Q: What does DFT-r2SCAN give for Mg substituting for Zn in UNi4Zn (F-43m) (1 of 4 replaced)?
A: The electronic DOS in a window of about ±0.4 eV centered on the Fermi energy is 1.273 states/eV per atom.

Q: What does BLYP give for low-temperature orthorhombic La2CuO4?
A: The electronic DOS in a window of about ±0.4 eV centered on the Fermi energy is 0.155 states/eV per atom.

Q: What does HSE06+D3(BJ) give for Ni3GeTe2 (P63/mmc)?
A: The electronic DOS in a window of about ±0.4 eV centered on the Fermi energy is 0.399 states/eV per atom.

Task: estimate the DFT-HSE06 result for Sc3Zr (Pmmn).
Answer: electronic DOS in a window of about ±0.4 eV centered on the Fermi energy 1.151 states/eV per atom

Q: What does DFT-r2SCAN give for Pb substituting for In in Au6In (P4/mmm) (1 of 4 replaced)?
A: The electronic DOS in a window of about ±0.4 eV centered on the Fermi energy is 0.293 states/eV per atom.

Q: What does MVS give for HfTi5In6 (Immm)?
A: The electronic DOS in a window of about ±0.4 eV centered on the Fermi energy is 0.789 states/eV per atom.

Task: estimate the DFT-PBEsol result for Br substituting for Te (site 2 of 2) in ScTe (P63/mmc) (1 of 16 replaced).
Answer: electronic DOS in a window of about ±0.4 eV centered on the Fermi energy 0.675 states/eV per atom

Task: estimate the DFT (LDA) result for Zr3Ti3GaSb2 (P-62m).
Answer: electronic DOS in a window of about ±0.4 eV centered on the Fermi energy 0.644 states/eV per atom

Task: estimate the DFT-PBEsol result for Fe2Pt (Fd-3m).
Answer: electronic DOS in a window of about ±0.4 eV centered on the Fermi energy 0.872 states/eV per atom, degree of spin polarisation around E_F -3.11 % and highest spin magnetic moment among all atomic sites 2.258 μB

Task: estimate the rev-vdW-DF2 result for Pt4SSe5Te2 (P3m1).
Answer: electronic DOS in a window of about ±0.4 eV centered on the Fermi energy 0.313 states/eV per atom

Q: What does SOGGA give for W substituting for Ta in TaNi9Sb2 (P4/mmm) (1 in 4)?
A: The electronic DOS in a window of about ±0.4 eV centered on the Fermi energy is 0.718 states/eV per atom.

Q: What does r²SCAN+rVV10 give for neutral antisite Ni on the In sublattice in NiAu2In (P4/mmm) (32-atom supercell)?
A: The electronic DOS in a window of about ±0.4 eV centered on the Fermi energy is 0.490 states/eV per atom.